LaY2Mg (Immm, orthorhombic) by DFT (r2SCAN) (remark: metallic, and in good metals electrons carry most of the heat) => bulk over shear modulus 1.59, longitudinal sound speed 3.88 km/s, transverse sound speed 2.27 km/s, mean sound speed 2.52 km/s, Debye temperature 236 K, minimum lattice thermal conductivity 0.46 W/(m K)